Calculated properties

At the r2SCAN, from the elastic constants level, CaZrCoSi (space group P4/nmm) shows a polycrystalline P-wave velocity VP of 4.85 km/s, a polycrystalline transverse sound velocity of 3.02 km/s and a Debye characteristic temperature from elastic data of 343 K.